Simulation summary

transition state in the aqueous oxidation of the Ge-Si bond of GeH(SiH3)2-SiH3 (a cluster model of SiGe) by H2SO5, 3 further explicit waters, etchant at 1 mol/L, its parts already together, one-step oxidation; at this point: Ge-O forms, Si-O forms, Ge-Si breaks, O-O breaks and H transfer / B3LYP-D4/C-PCM / Ge(central)–Si(leaving) bond length 2.503 Å / magnitude of the imaginary vibrational frequency 552 cm-1 / interatomic distance r(Ge-O) for the developing bond 2.731 Å / angle between the forming bond and the leaving-group bond 48 deg
intermediate in the aqueous oxidation of the Ge-Si bond of GeH2(OH)-SiH3 (a cluster model of SiGe) by peracetic acid with HF, 3 further explicit waters, etchant at 1 mol/L, its parts already together, multistep oxidation; at this point: with the bond whole / B3LYP-D4/C-PCM / Ge(central)–Si(leaving) bond length 2.400 Å
second transition state in the aqueous cleavage of the Ge-Si bond of GeH2-Si on an edge of a ten-atom cage cut from silicon and capped with H, as on a (100) face, with Si elsewhere (a cluster model of SiGe) by F⁻, 3 further explicit waters, etchant at 1 mol/L, direct path with no adduct; at this point: Ge-F breaks and H transfer / B3LYP-D4/C-PCM / Ge(central)–Si(leaving) bond length 4.213 Å / magnitude of the imaginary vibrational frequency 1159 cm-1